With r²SCAN, we obtain for Al2O3/Al0.25Ga0.75N(0001) interface with a nearby nitrogen vacancy (1.5 Å into the Al0.25Ga0.75N from interface 1, the Ga face, (0001), of Al0.25Ga0.75N against Al2O3) (remark: one site in one model; one charge is only metastable; the same calculation in HSE06 missed its lab check) a trap energy ET − EV for the -1/-2 transition, with respect to the Al0.25Ga0.75N valence band of 3.61 eV and a trap energy ET − EV for the -2/-3 transition, with respect to the Al0.25Ga0.75N valence band of 3.71 eV.

Calculations on the V_{Ga}–S_{N} complex in α-GaN (charge +1, spin 3/2, about C3v symmetry, nucleus: Ga with 3 N at 1.92 to 1.93 Å and 1 S at 2.29 Å, 3.32 Å from the atom with the most spin, mean of 3 alike) with PBEsol on HSE06 geometries (remark: the ground state is unsure; the isotropic part lacks core polarization) yield an isotropic hyperfine parameter a(⁶⁹Ga) of -1.95 MHz and a b(⁶⁹Ga) (axial hf term, A∥ = a + 2b) of 1.28 MHz.

Calculations on the reaction Co(NMe3)* + 2 Cl* → CoCl2(NMe3)(g) at the added Co atom (originally bonded to 4 Cl) on CoCl2(10-14) with one added CoCl2 unit (1.49 nm² cell) with r2SCAN+rVV10 (remark: not checked against measurements) yield a ΔE_des of the etch product of 2.13 eV.

With rev-vdW-DF2//r2SCAN+rVV10, we obtain for the reaction WF6 → WF5* + F* (dissociative adsorption) on InAs(110) clean surface (1.57 nm² cell) (remark: not checked against measurements) an adsorption energy before reaction, E(adsorbed) − E(separated) of -0.40 eV and an E(product) − E(separated reactants) of -0.03 eV.

Calculations on the point defect Fe_{In} in bixbyite In2O3 in Ia-3, #206 (S6-symmetric In site, charge +1, 4 unpaired electrons, no free-carrier scattering) with HSE06 (partly with r2SCAN force constants) + T-matrix and Boltzmann transport (remark: the same calculation in r2SCAN missed its lab check on dopants that give free carriers; the defect's scattering is probably a little low; leaves out scattering by the defect's spin or reorientation; the change in the bonds probably reaches beyond the atoms calculated) yield a critical defect density nc for a 10% loss of lattice thermal conductivity (LTC) at 300 K of 1.2e+20 cm⁻³.

Calculations on a shorted metal-ferroelectric-metal structure of Pca2_1 Hf0.5Zr0.5O2(001) with Mo(110) as top and bottom electrodes (8 cation planes thick, ordered alloy, bcc Mo strained to fit the film, abrupt single-domain model, polarization counted from cubic fluorite, with Nb in place of the metal of the electrode's first plane at its top interface, polarized toward the top interface, planes counted from the interface that the polarization points away from) with r2SCAN+rVV10 (remark: not checked against measurements) yield an average Bader charge of the cations in cation plane 1 of 2.44 e, an average Bader charge of the cations in cation plane 2 of 2.67 e, an average Bader charge of the cations in cation plane 3 of 2.67 e, an average Bader charge of the cations in cation plane 4 of 2.67 e, an average Bader charge of the cations in cation plane 5 of 2.67 e and an average Bader charge of the cations in cation plane 6 of 2.67 e.

Calculations on the reaction Sr-O + NH3 → Sr-NH2 + H-O of one molecule with one Sr-O bond in SrTiO3 (amorphous) (at one 2.79 Å bond picked as typical, with the attacked Sr bonded to 8 O, and the leaving O to 3 Ti and 2 Sr at angles of 75°, 83°, 88° and 161° to the bond) with r2SCAN+rVV10 (remark: a learned potential made the glass; other bonds change too; the attacked bond doesn't fully break) yield a zero-point vibrational energy (ZPVE) correction to the saddle-point energy relative to the free molecule and the gas-free glass of -0.04 eV and a zero-point contribution to the energy of reaction (referenced to the isolated molecule and pristine glass) of 0.11 eV.

With HSE, we obtain for Ta on Zr's site next to Y on Zr's site in monoclinic ZrO2 in P21/c (charge +1, spin 1/2, about C1 symmetry, nucleus: Y with 7 O at 2.18 to 2.36 Å, part of the defect, 2.36 Å from the atom with the most spin) a net unpaired spin inside the atomic Voronoi polyhedron of -0.005 electrons, a Ns↑ − Ns↓ in the atom's PAW sphere of -0.001 electrons, a p-orbital spin population in the atom's PAW sphere of -0.003 electrons and a d contribution to the site's PAW-sphere spin magnetisation of -0.007 electrons.